DFT results

Zr2ReRh (Pm-3m) by r²SCAN -> DOS(EF)/(mean DOS on the emptier side) 0.46, emptier-side mean DOS ⟨N(E)⟩ 0.69 per eV per atom
LaPd2Ga3 (P6/mmm) by r²SCAN -> DOS(EF)/(mean DOS on the emptier side) 1.20, emptier-side mean DOS ⟨N(E)⟩ 0.31 per eV per atom
KTaSe3 (Cmc21, #36) by r²SCAN -> DOS(EF)/(mean DOS on the emptier side) 0.21, emptier-side mean DOS ⟨N(E)⟩ 0.23 per eV per atom
TiWMoOs (F-43m, #216) by r²SCAN -> DOS(EF)/(mean DOS on the emptier side) 0.41, emptier-side mean DOS ⟨N(E)⟩ 0.66 per eV per atom